According to LAK on r2SCAN geometries, an O atom (bonded to 1 In, 2 Ga and 1 Zn; 3.35 Å from the defect) at interstitial H (charge +1; as a hydroxyl; nearest metals Ga at 2.4 Å, Ga at 2.5 Å, In at 2.7 Å, Ga at 2.9 Å and Ga at 3.0 Å) in amorphous mixed oxide of indium, gallium and zinc in the atomic proportions 2:3:1 (remark: such values missed their lab check; a learned potential made the glass) has a C_Q(¹⁷O) of 2.08 MHz.

At the r2SCAN+rVV10 level, the reaction Zr-O + NH3 → Zr-NH2 + H-O of one molecule with one Zr-O bond in Zr2Al2O7 with an amorphous structure (at one 2.02 Å bond picked as typical, with the attacked Zr bonded to 7 O, and the leaving O to 1 Al and 2 Zr at angles of 106° and 121° to the bond, in the product) (remark: a learned potential made the glass; other bonds change too; the attacked bond doesn't fully break) shows an interatomic distance from the attacked Zr center to the leaving-group O of 2.15 Å, a Zr–N distance (attacked atom to the molecule's N) of 2.59 Å, a N–H distance (N from the molecule, H the transferred atom) of 2.43 Å and a distance between the leaving-group oxygen and the transferring hydrogen of 1.05 Å.

At the DFT (LDA) level, perovskite-type SrZrO3 with 2 In on the Zr sublattice and 1 vacancy on the O sublattice per 8 formula units (lowest arrangement found, stress-free, space group Pm, pseudocubic axes a ≤ b ≤ c, single domain at 0 K and fixed strain) (remark: the same calculation in r2SCAN+rVV10 missed its lab check) shows a mean zero-frequency dielectric permittivity ε(0) of 26.3, a static ε_r (E ∥ a) of 30.0, a zero-frequency dielectric constant for E ∥ b of 24.2 and a static relative permittivity along the c axis of 24.8.

At the r2SCAN with HSE06 band edges level, a scandium-for-indium substitution (ScIn) in InAl3P4 [#215] (an ordered alloy, with the pure elements as reservoirs) (remark: not checked against measurements) shows a formation energy ΔE_f with the Fermi level at the center of the bandgap of -1.12 eV and a preferred defect charge q with the electron chemical potential at mid-gap of 0.00 e.

According to DFT (r2SCAN), an In atom (bonded to 6 O; 3.82 Å from the defect) at an O vacancy holding two H (charge +2; as one H on metal and a hydroxyl; the missing O was bonded to 2 In and 1 Zn; nearest metals Zn at 1.9 Å, In at 2.3 Å, In at 2.5 Å, Zn at 2.7 Å and In at 3.4 Å) in amorphous InZnO_x (In/Zn = 5/1) (remark: such values missed their lab check, which had only other elements; a learned potential made the glass) has a ¹¹⁵In NMR quadrupolar coupling parameter C_Q of -113 MHz and an asymmetry parameter of the nuclear quadrupole interaction of 0.75.

According to r2SCAN+rVV10, a B atom (in B2H6; bonded to 4 H) of reacted B2H6 (rearranged) on surface-hydroxylated m-HfO2(001) (7.6 OH_br/nm²) (coverage 0.95 per nm²) (remark: other products may be lower) has a distance from B to its nearest bonded H neighbour of 1.20 Å, a largest bond length d(B–H) of 1.29 Å and a height along the surface normal, measured from the adsorbate-free slab's topmost heavy atom of 1.8 Å.

According to rev-vdW-DF2, gaseous Cu2(C7H12N3)2 (C7H12N3 has SMILES C1CN=C2[N-]CCCN2C1) (from the crystal with space group P21/c, 2 formula units per primitive cell) has a lowest normal-mode frequency (harmonic) of 13 cm^-1.

At the DFT (LDA) level, polar orthorhombic (Pca21) Hf0.75Zr0.25O2 with La on 6.25% of the cation sites and compensating vacancies on 1.56% of the O sites (stress-free, one quasi-random Hf23Zr7La2O63 cell, uniform polarization reversal through the tetragonal structure) (remark: not checked against measurements; the tetragonal structure is distorted) shows a ferroelectric switching barrier of 52.1 meV per formula unit, a relative energy of the reversed state (initial state = 0, dopants not redistributed) of 41.6 meV per formula unit and a ferroelectric polarization P_s along c, half of the total reversal 2P_s of 49.7 μC/cm2.

At the r2SCAN molecular dynamics level, a recoil event initiated on the selenium sublattice of tungsten diselenide (2H polytype, bonded to 3 W, 150-atom cell at 0 K, at r2SCAN+rVV10's lattice, kicked about 3° off [10-10], 65° from pointing at a bonded neighbour, on a line that passes 1.5 Å from the W atom 3.9 Å ahead, one trajectory after a recoil of 51.4 eV) shows a PE at 6.06 fs, referenced to the perfect lattice of 2.17 eV, a PE at 8.12 fs, referenced to the perfect lattice of 3.62 eV, a PE at 12.34 fs, referenced to the perfect lattice of 7.32 eV, a PE at 19.1 fs, referenced to the perfect lattice of 14.95 eV, a PE at 27.01 fs, referenced to the perfect lattice of 20.03 eV and a PE at 41.42 fs, referenced to the perfect lattice of 15.79 eV.

At the PBEsol on r2SCAN geometries level, an added V atom in a-Ru50Zr50 (relaxed from the largest voids, mean over sites) (remark: the same calculation in r2SCAN missed its lab check; a learned potential made the glass; some hops end in hardly any well; single hops understate the barrier to diffusion) shows a migration barrier of the lowest-energy single hop, relative to its starting site of 1.21 eV.

According to ωB97M-V/C-PCM//B3LYP-D4, the aqueous oxidation of the Si-H bond of Si(SiH3)3-H (a cluster model of silicon) by H2O2 (3 further explicit waters, etchant at 1 mol/L, one-step oxidation) (remark: this method missed its lab check; the change with temperature is unreliable) has a log10(k_Eyring/s⁻¹) per bond at 80 °C with 1 mol/L etchant of -10.9.

At the RPBE on rescaled r2SCAN geometries level, an iodine interstitial (I_{i}) in hafnium nitride [#225] (I takes a site of N and pushes that atom out, under 1 bar of I2, if no compound forms) (remark: not checked against measurements; the lowest interstitial has a host atom off its site, which may take a high barrier to reach; the small cell strains the interstitial, raising its energy) shows a log₁₀ c_eq (dissolved I atoms per host atom, T = 100 °C) of -188.8, a log₁₀ c_eq (dissolved I atoms per host atom, T = 400 °C) of -106.6 and a log₁₀ c_eq (dissolved I atoms per host atom, T = 800 °C) of -68.5.

According to DD-r2SCAN, a vanadium-for-titanium substitution in tetragonal strontium titanate (net spin 1 μB at charge 0 and 2 μB at charge -1) (remark: depends on the cell's size; may include a distortion of the host itself; such values missed their lab check) has a structural relaxation energy of the q = 0 state from the atomic positions of the q = -1 state of 1.05 eV, a S (q = 0, from the q = -1 geometry) of 21, an effective mode energy in charge state 0, one-dimensional 0/-1 configuration coordinate of 41 meV, a structural relaxation energy of the q = -1 state from the atomic positions of the q = 0 state of 1.08 eV, a S (q = -1, from the q = 0 geometry) of 22 and an effective mode energy in charge state -1, one-dimensional 0/-1 configuration coordinate of 42 meV.

According to PBEsol at r2SCAN's lattice, the arsenic-oxygen pair (AsC–OC) in cubic diamond (carbon) (charge +1, Cs symmetry, atom: the defect's O, with 2 C and 1 As as neighbours) has a highest single-atom vibrational wavenumber with all other atoms frozen of 838 cm^-1.

At the harmonic transition-state theory on rev-vdW-DF2 level, Si2H6* + Cl* → SiH3SiH2* + HCl* on Si-terminated tetragonal WSi2(112) at a precoverage of 8.0 Cl/nm² (1.24 nm² cell) (remark: this method missed its lab check on clean surfaces' barriers; the surface itself rearranges; the layer rearranges into a lower form than its reference; the layer has a lower arrangement that the search missed; the barrier may be too high, as the path starts above the reactants' lowest state; the layer rearranges into a higher form than its reference, and a lower one may exist; may include a further rebuilding of the surface) shows a log10 of the forward rate constant in s⁻¹ at 200 °C, per site at unit coverages of -9.9, a log10 of the forward rate constant in s⁻¹ at 300 °C, per site at unit coverages of -6.2 and a log10 of the forward rate constant in s⁻¹ at 400 °C, per site at unit coverages of -3.5.

At the DFT (r2SCAN) level, Mn_{i} migration in m-zirconia (path: the lowest for long-range travel along one line, charge +2) (remark: a change of spin could lower the barrier; not checked against measurements) shows a migration energy of 3.15 eV.